DFT results

With r²SCAN, we obtain for an O atom (bonded to 1 Ga and 2 Zn at 1.80 to 1.98 Å) in InGaZnO4 (amorphous, low density, 5.53 g/cm³) (pristine structure from quench run 7) (remark: such values missed their lab check; a learned potential made the glass) a nuclear quadrupole coupling constant C_Q of ¹⁷O of 4.00 MHz and an EFG asymmetry parameter η of 0.50.